Crystal, Space group, Case, Theory, Work function Φ [eV]
NbV2C2Se2, P-3m1, (0001) surface, r2SCAN meta-GGA, 5.19
As2 Ba2 Ni1, Cmcm, "(010) surface, treated as non-magnetic", r2SCAN meta-GGA, 1.40